Computed values

WSe2 (space group P63/mmc), 2H polytype, in tension along [0001], other stresses relaxed
functional: r2SCAN+rVV10
interatomic distance of the most elongated W-Se neighbor pair at 0% strain in tension: 2.531 Å
interatomic distance of the most elongated W-Se neighbor pair at 1% strain in tension: 2.532 Å
interatomic distance of the most elongated W-Se neighbor pair at 2.5% strain in tension: 2.532 Å
interatomic distance of the most elongated W-Se neighbor pair at 5% strain in tension: 2.533 Å
interatomic distance of the most elongated W-Se neighbor pair at 7.5% strain in tension: 2.533 Å
interatomic distance of the most elongated W-Se neighbor pair at 8.8% strain in tension: 2.533 Å